Computed values

When orthorhombic Mg5Ge2Bi2 (space group Cmce) is calculated with r2SCAN, the resistivity times mean free path along worst axis is 72.6 ×10⁻¹⁶ Ω m².

We ran r2SCAN on Nb14RhGa (space group Cmmm) and found that its resistivity times mean free path along worst axis is 16.1 ×10⁻¹⁶ Ω m².

We ran r2SCAN on CaPd2Au10 (space group Fmmm) and found that its resistivity times mean free path along worst axis is 19.2 ×10⁻¹⁶ Ω m².

We ran r2SCAN on monoclinic TiZrMnSe4 (space group Cm) and found that its resistivity times mean free path along worst axis is 179 ×10⁻¹⁶ Ω m² and its spin polarisation of current is -82 %.

When tetragonal Zr5Si2As (space group I4/mcm) is calculated with r2SCAN, the resistivity times mean free path along worst axis is 26.8 ×10⁻¹⁶ Ω m².

When tetragonal SnGaRhNiLa (space group P4/nmm) is calculated with r2SCAN, the resistivity times mean free path along worst axis is 19.5 ×10⁻¹⁶ Ω m².

We ran r2SCAN on tetragonal Pd3NiHf2 (space group P4mm) and found that its resistivity times mean free path along worst axis is 18.5 ×10⁻¹⁶ Ω m².

We ran r2SCAN on orthorhombic Ca6Si2Sb (space group Immm) and found that its resistivity times mean free path along worst axis is 120 ×10⁻¹⁶ Ω m².

When orthorhombic RuCoW (space group Ima2) is calculated with r2SCAN, the resistivity times mean free path along worst axis is 17.7 ×10⁻¹⁶ Ω m² and the spin polarisation of current is -12 %.

We ran r2SCAN on monoclinic Sn4Al2Ca3 (space group C2/m) and found that its resistivity times mean free path along worst axis is 331 ×10⁻¹⁶ Ω m².

We ran r2SCAN on orthorhombic Sn2In2Y (space group Cmcm) and found that its resistivity times mean free path along worst axis is 23.1 ×10⁻¹⁶ Ω m².

We ran r2SCAN on orthorhombic In3Au2Sr3 (space group Cmcm) and found that its resistivity times mean free path along worst axis is 40.1 ×10⁻¹⁶ Ω m².